fluorinated monoclinic HfO2 (001) surface with 7.6 F in bridging sites per nm², after 0.9 HF per nm² adsorbed, periodic surface cell, 1.05 nm² in area
functional: r2SCAN+rVV10
remark: the starting surface has a lower form
average Bader charge, before surface modification, on surface Hf atoms that receive 1 added F: 2.72 e
post-modification mean Bader charge of surface Hf bound to 1 added F: 2.81 e
mean interatomic distance prior to modification along the retained back-bonds to F and O neighbours, for surface Hf later bound to 1 newly introduced F: 2.071 Å
avg. length of intact Hf–F/Hf–O back bonds, after modification, surface Hf with 1 added F: 2.151 Å

the gas-phase ion-pair formation e⁻ + SiEtF3 → SiEtF2⁺ + F⁻ + e⁻
functional: r2SCAN-D4//ωB97X-D3(BJ)
remark: not checked against measurements
thermochemical threshold at 0 K: 11.19 eV

Ni(MeCp)2 adsorbed on bare Cu(111), coverage 1.14 per nm², intact
functional: r2SCAN+rVV10
slab deformation energy: 0.03 eV
adsorbate strain energy (distortion/interaction analysis): 0.07 eV
interaction energy of the deformed adsorbate and surface: -1.19 eV
non-local van der Waals contribution to the adsorption energy: -0.67 eV

SiF3(a) → SiF2(a) + F(a) on the Si-terminated (10-12) face of NbSi2
functional: optB88-vdW//rev-vdW-DF2
remark: the same calculation in rev-vdW-DF2 missed its lab check; the top lies below the separated reactants or products
activation energy from the adsorbed reactant: 0.24 eV

ScF3(100) (6-fold coordinated site), reaction Sc* + 3 F* + Sn(acac)2(g) → Sc vacancy + ScF2(acac)(g) + SnF(acac)(g) at a top Sc atom (originally bonded to 6 F), periodic surface cell, 1.62 nm² in area
functional: ωB97M-V//r2SCAN+rVV10
remark: r2SCAN+rVV10 missed its lab check on which materials etch; includes a rearrangement of the surface; the vacancy's form may be peculiar to r2SCAN+rVV10
energy change of the overall reaction per etched atom: 3.48 eV

gaseous AuCl(PF3), name: chloro(trifluorophosphine)gold
functional: r2SCAN-D4//ωB97X-D3(BJ)
remark: not checked against measurements
ionisation energy (vertical): 10.28 eV
adiabatic IP: 10.17 eV
EA_vert: 0.35 eV
adiabatic electron affinity (EA_a): 1.15 eV
vertical detachment energy of the anion: 3.73 eV

gaseous WH4, name: tungsten tetrahydride
functional: r2SCAN-D4//ωB97X-D3(BJ)
remark: the singlet is spin-contaminated, so the true gap is probably about twice this
ΔE_elec(singlet − triplet): 0.49 eV

free pair of neutral cadmium and platinum atoms, lowest electronic state found, head-on collision, vs. center-of-mass energy
functional: scalar-relativistic MP2
remark: not checked against measurements; lacks spin-orbit coupling, which matters here
r_min at 1 eV: 1.989 Å
r_min at 3 eV: 1.896 Å
r_min at 10 eV: 1.726 Å
r_min at 30 eV: 1.514 Å
r_min at 100 eV: 1.247 Å

amorphous InGaZnO4 cooled from the melt at 3 K/ps, O atom (bonded to 1 Ga and 2 Zn; 2.77 Å from the defect) at an O vacancy holding two H (charge 0; as two H on metals; the missing O was bonded to 3 In and 1 Zn; nearest metals Zn at 1.9 Å, In at 2.2 Å, In at 2.2 Å, In at 2.3 Å and Ga at 3.1 Å)
functional: r²SCAN
remark: such values missed their lab check; a learned potential made the glass
¹⁷O quadrupolar coupling constant C_Q: 4.78 MHz
EFG tensor asymmetry: 0.59

clean, flat bcc Mo(100) surface, p(1×1) cell
functional: LAK + Boltzmann transport
remark: the same calculation in r2SCAN missed its lab check; the bare face reconstructs in a wider cell
1 - p (0 for a specular surface): 0.780
Δρ·d per surface, thick-film limit: 10.48 μΩ cm nm
unrelaxed 1 − p, with p the Fuchs specularity parameter (0 for specular reflection): 0.702
slope of film resistivity versus inverse thickness per surface, thick-film limit, if surface scattering were fully diffuse: 13.44 μΩ cm nm

Pca2₁ HfO2 with 12.5% Cr on cation sites, compensated by vacancies on 3.12% of O sites, no applied stress, one SQS realization with cell contents Hf28Cr4O62
functional: LDA
mean static k value at fixed strain: 21.2
κ along the long axis a (static, fixed strain): 19.3
clamped static relative permittivity along b: 21.9
low-frequency dielectric constant along [001], the polar axis, at constant strain: 22.4

on Ni(111), the step Ni(cyclo-CCHCHCHCH)(CH2CHCH2)(a) → Ni(CH2CHCH2)(a) + cyclo-CCHCHCHCH(a)
functional: optB88-vdW//rev-vdW-DF2
remark: this method puts whole depositions too far uphill
surface reaction energy ΔE, each adsorbate in its own cell: 0.88 eV

aqueous-phase deprotonation step [Hf(C2O4)(OH)2(H2O)3] → [Hf(C2O4)(OH)3(H2O)]⁻ + H2O + H⁺, ligand, in any protonation state: oxalate
functional: ωB97M-V/SMD//B3LYP-D4 with no outer waters and a literature proton hydration energy
remark: this method missed its lab check; the method's mean absolute error on like measurements is 4.1 log units
−log Ka at 25 °C: 0.9
standard molar Gibbs energy of reaction at 25 °C: 5.1 kJ mol⁻¹

Mo cluster with 2 atoms on Pt(111), lowest-energy structure found, unreacted with the surface
functional: r2SCAN+rVV10
remark: this method missed its lab check; the program warned about an electronic state
per-atom dissociation energy of the supported cluster into isolated adatoms: 0.15 eV
reaction energy for cluster(N) → cluster(N−1) + isolated adatom, all adsorbed: 0.29 eV
E_form per atom (vs. bulk metal): 1.34 eV
cohesive energy per atom of the adsorbed cluster, including its bonding to the surface, vs. free atoms (positive = bound): 4.65 eV

amorphous indium gallium zinc oxide with an atomic ratio of In:Ga:Zn = 2:2:1, In atom (bonded to 6 O at 2.11 to 2.40 Å), quenched, defect-free, sample ID 3
functional: r2SCAN with semicore states
remark: such values missed their lab check, which had only other elements; a learned potential made the glass
indium-115 quadrupolar coupling C_Q: -242 MHz

aluminum nitride (AlN), Zn_{Al}–H_{i} center, q = 0
functional: r²SCAN
net atomic charge from Bader analysis for one N atom 1.9 Å from the center of the defect: -1.98 e
net atomic charge from Bader analysis for one N atom 2.1 Å from the center of the defect: -2.21 e
2-atom average of the N net atomic charge (Bader) at 2.2 Å from the defect center: -2.21 e
3-atom average of the Al net atomic charge (Bader) at 2.9 Å from the defect center: 2.41 e
4-atom average of the Al net atomic charge (Bader) at 3.1 Å from the defect center: 2.42 e
net atomic charge from Bader analysis for one N atom 3.3 Å from the center of the defect: -2.39 e

single Cu adatom on the Co(0001) surface whose outermost layer is one-quarter Zr
functional: RPBE
remark: the added element's arrangement is assumed
minimum adatom–Co distance at the TS of the lowest-barrier hop: 2.30 Å
height h at the TS of the most favorable hop, above the top atom of the clean surface: 1.57 Å
Bader charge at the saddle point of the lowest-barrier hop: -0.31 e
absolute Hirshfeld spin moment of the adatom at the saddle point of the easiest hop: 0.02 Bohr magnetons

monoclinic ordered In0.125Al0.875N [Cm, No. 8], Si_{N}, chemically ordered alloy, 2a site, 4 Al neighbors, mean bond length 1.94 Å
functional: r²SCAN
remark: the spin is unsure
unpaired electron number in the q = +5 state: 0.0
unpaired electron number in the q = +1 state: 2
unpaired electron number in the q = 0 state: 1
unpaired electron number in the q = -1 state: 0.0
local magnetic moment on the Si atom in charge state +1, within its PAW sphere: 0.45 Bohr magnetons
local magnetic moment on the Si atom in charge state 0, within its PAW sphere: 0.22 Bohr magnetons

polar Pca2_1 Hf0.5Zr0.5O2(001) slab between the (110) faces of two molybdenum electrodes shorted together, 8 cation planes thick, ordered alloy, bcc Mo strained to fit the film, abrupt single-domain model, polarization counted from cubic fluorite, with Ti in place of all the outermost cations at its top interface, polarized away from the top interface, at the interface that the polarization points toward
functional: r2SCAN+rVV10
remark: not checked against measurements
number of contacts from film O to electrode Mo, normalized by interface area: 11.4 per nm²
shortest O(film)–Mo(electrode) distance: 2.12 Å
average O(film)–Mo(electrode) contact distance: 2.18 Å
number of contacts from film Hf to electrode Mo, normalized by interface area: 13.9 per nm²
shortest Hf(film)–Mo(electrode) distance: 2.80 Å
average Hf(film)–Mo(electrode) contact distance: 3.26 Å

Ba-doped SrTiO3 perovskite (1 Ba replacing Sr per 4 f.u.), (110) film at -2% biaxial strain, space group Pmm2, pseudocubic axes a ≤ b, single domain at 0 K and fixed strain
functional: GGA-PBEsol
remark: the same calculation in r2SCAN+rVV10 missed its lab check; functionals disagree over twofold along one direction; functionals disagree on how polar it is; for one orientation of the dopants; the cell is polar, so this may be a frozen ferroelectric's response; omits the quantum motion that keeps real SrTiO3 non-polar
average total (electronic + ionic) dielectric constant: 127
out-of-plane static κ: 115
a-axis static dielectric constant: 126
static relative permittivity along the b axis: 126
zero-frequency relative permittivity for E ∥ c: 127

a free-standing (111) film of 6 cation layers cut from polar orthorhombic (Pca21) ZrO2, polar axis c, bare
functional: r2SCAN+rVV10
remark: not checked against measurements
average bond length d_avg in cation layer 1 counted from the face on the positive side of the polarization: 2.112 Å
average bond length d_avg in cation layer 2 counted from the face on the positive side of the polarization: 2.139 Å
average bond length d_avg in cation layer 3 counted from the face on the positive side of the polarization: 2.141 Å
average bond length d_avg in cation layer 4 counted from the face on the positive side of the polarization: 2.138 Å
average bond length d_avg in cation layer 5 counted from the face on the positive side of the polarization: 2.140 Å
average bond length d_avg in cation layer 6 counted from the face on the positive side of the polarization: 2.122 Å

gas-phase reaction Sc(acac)3 → Sc(CH3C(O)CHC(CH2)O)(acac) + Hacac, Hacac: acetylacetone (enol), acac: acetylacetonate
functional: transition-state theory on ωB97M(2)//ωB97M-V with Lindemann falloff
remark: the same calculation in ωB97M-V missed its lab check on main-group rates; the saddle lies below the separated products
log10 of the upper-bound first-order rate constant (s⁻¹) at 300 °C under 100 Pa of N2: -7.3

the aqueous cleavage of the Si-N bond of Si(NH2)2F-NHSiH3 (a cluster model of silicon nitride) by H3PO4, 6 further explicit waters, etchant at 1 mol/L, associative path
functional: PBE0-D3(BJ)/SMD//B3LYP-D4
remark: this method missed its lab check; the change with temperature is unreliable; probably overstates the barrier, as another protonated group would leave first; ωB97M-V's Si-N barriers are far below those from measured etch rates
log10 of the Eyring rate constant per bond (s⁻¹) at 80 °C and 1 M etchant: 7.7
log10 of the Eyring rate constant per bond (s⁻¹) at 160 °C and 1 M etchant: 8.8

In substituting for Mo in free-standing monolayer 2H-MoTe2
functional: r2SCAN+rVV10
remark: such values missed their lab check
(−1/−2) charge transition level above the VBM: 1.30 eV
(−1/−2) charge transition level below the CBM: -0.13 eV
(-1/-2) transition level referenced to vacuum: -3.78 eV